Calculations on the (001) Mo surface (15.8 Å film) with spline MEAM (force field) yield a surface energy per unit area of 2.9 J m⁻². Measurements on Mo (Im-3m) find a mean surface energy of 2.6 J/m². With DFT (LDA), we obtain for the (110) surface of In3PAs2 in C2221 (17.1 Å film) (remark: doubtful: it includes the strain energy of another functional's geometry) a surface energy per unit area of 0.9 J m⁻². With PET-MAD-S 1.6 (machine-learned potential), we obtain for the (11-20) Cd2 Th1 surface in P6/mmm (12.6 Å film) a surface energy per unit area of 1.1 J m⁻². Calculations on the (11-20) Mo1 Rh1 surface in P-6m2 (6.9 Å film) with DFT-PBE (remark: doubtful: it includes the strain energy of another functional's geometry) yield a surface energy per unit area of 2.7 J m⁻². Calculations on the (100) Ge2 Ni1 Pd1 surface in Pmn21 (5.3 Å film) with SevenNet-0 (machine-learned potential) yield a surface energy per unit area of 0.9 J m⁻². Calculations on the (10-10) hexagonal close-packed La surface (6.3 Å film) with DFT (LDA) (remark: doubtful: it includes the strain energy of another functional's geometry) yield a surface energy per unit area of 0.9 J m⁻². With PET-OMat-S (machine-learned potential), we obtain for the (001) Co2 Fe2 Mn1 surface in C2/m (9.1 Å film) a surface energy per unit area of 2.7 J m⁻². With PET-MAD-S 1.6 (machine-learned potential), we obtain for the (001) C49 TiSi2 surface in Cmcm (8.9 Å film) a surface energy per unit area of 1.9 J m⁻². Calculations on the (100) surface of GeSiO4 in P-421m (8.5 Å film) with rigid-ion Morse (force field) yield a surface energy per unit area of 1.9 J m⁻². With rev-vdW-DF2, we obtain for the (11-20) C2 Mo1 Si1 surface in P63mc (6.2 Å film) (remark: doubtful: it includes the strain energy of another functional's geometry) a surface energy per unit area of 2.1 J m⁻². Calculations on the (010) Co1 Ge1 Pt1 Si1 surface in Pmc21 (6.0 Å film) with PET-OMat-S (machine-learned potential) yield a surface energy per unit area of 1.6 J m⁻². With DFT-PBEsol, we obtain for the (11-20) surface of YScAlN3 in P3m1 (6.4 Å film) a surface energy per unit area of 2.1 J m⁻². Calculations on the (10-10) L11 PtAg surface in R-3m (6.5 Å film) with DFT-PBE yield a surface energy per unit area of 1.3 J m⁻². Calculations on the (110) surface of beta-SrSi2 in I41/amd (4.7 Å film) with r²SCAN+D4 (remark: doubtful: it includes the strain energy of another functional's geometry) yield a surface energy per unit area of 0.7 J m⁻². Calculations on the (11-20) C2 K2 Pt1 surface in P-3m1 (5.1 Å film) with TPSS (remark: doubtful: it includes the strain energy of another functional's geometry) yield a surface energy per unit area of 0.3 J m⁻². Calculations on the (010) ordered Sn0.5Si0.5O2 surface in Cmmm (9.7 Å film) with PET-OMAD-S (machine-learned potential) yield a surface energy per unit area of 1.3 J m⁻². Calculations on the (100) Au1 Cu1 surface in Pmmn (7.0 Å film) with DFT-PBE (remark: doubtful: it includes the strain energy of another functional's geometry) yield a surface energy per unit area of 1.1 J m⁻². Calculations on the (010) Ag1 Cl3 Li2 surface in Immm (10.5 Å film) with PET-OMat-S (machine-learned potential) yield a surface energy per unit area of 0.1 J m⁻². With DFT-PBEsol, we obtain for the (11-20) Al1 O3 Sc1 surface in R3m (9.6 Å film) a surface energy per unit area of 1.4 J m⁻². Calculations on the (11-20) surface of ilmenite-type MgSnO3 in R-3 (10.5 Å film) with rigid-ion Morse (force field) yield a surface energy per unit area of 1.9 J m⁻². Calculations on the (11-20) Ir1 Ru1 surface in R-3m (9.5 Å film) with DFT-PBE yield a surface energy per unit area of 2.9 J m⁻². Calculations on the (110) orthorhombic Sr2Ge surface in Pnma (8.8 Å film) with DFT-PBE yield a surface energy per unit area of 0.5 J m⁻². Calculations on the (11-20) surface of TaNbC in P3m1 (6.2 Å film) with PET-MAD-S 1.6 (machine-learned potential) yield a surface energy per unit area of 3.6 J m⁻². With PET-OMat-S (machine-learned potential), we obtain for the (110) Al4 Ni3 Pt1 surface in P4/mmm (10.2 Å film) a surface energy per unit area of 1.4 J m⁻².